{"formula": "clean GaAs(110)", "case": "surface Ga atom (bonded to 3 As, and to O of the adsorbate; 0.2 Å below the adsorbate-free surface's top heavy atom) beside the adsorbed product of the step H2O → OH* + H* (H2O dissociates at a bond to H), surface concentration Γ = 0.74 nm⁻²", "xc": "r2SCAN ΔSCF on r2SCAN+rVV10 geometries", "remark": "its lab check passed, but had no case like this; the product may have lower forms", "binding energy offset of the gallium 2p3/2 photoemission peak from the substrate's own peak [eV]": -0.22, "ΔBE_initial(Ga 2p3/2) vs. substrate peak [eV]": -0.74, "final-state contribution to the Ga 2p3/2 core-level shift relative to the substrate peak [eV]": 0.52}
{"formula": "hydroxylated (010) face of beta-Ga2O3 bearing 5.8 terminal and 5.8 bridging OH groups per square nanometer", "case": "Ga atom (in C2H6GaO; bonded to O and C, and to 2 O of the surface) of the adsorbed product of the step O-GaEt2* + H2O → O-GaEt(OH)* + C2H6 (earlier: GaEt3 binds at O-H and loses Et as C2H6), surface concentration Γ = 0.73 nm⁻²", "xc": "r2SCAN ΔSCF on r2SCAN+rVV10 geometries", "remark": "not checked against measurements; the product may have lower forms", "Ga 2p3/2 BE shift relative to Ga with 3 C neighbors in free GaEt3 molecules [eV]": 0.09, "initial-state part of the Ga 2p3/2 shift (relative to Ga bonded to 3 C in gaseous GaEt3) [eV]": 0.62, "final-state (screening) part of the Ga 2p3/2 shift (relative to Ga bonded to 3 C in gaseous GaEt3) [eV]": -0.53}